compound & system & method & remark & oxygen 1s ionisation energy referred to the adsorbate-free surface's vacuum level after calibration against a single measured line [eV] & E$_B$(O 1s) − E$_B$(substrate O 1s) [eV] \\
\hline
dehydrated amorphous SiO$_2$ with strained, exposed Si sites and 1.4 free OH/nm² & O atom (in C4H10O3P; bonded to H and P) of reacted BuPO3H2 (split into C4H10O3P (on Si) and H (on O)), adsorbed at a surface density of 0.69 × 10¹⁴ per cm² & PBEsol ΔSCF on r²SCAN+rVV10 geometries & its lab check passed, but had no case like this; one small patch, and a learned potential made the glass; the surface is metastable, as it has a lower form; other products may be lower & 539.74 & 1.57 \\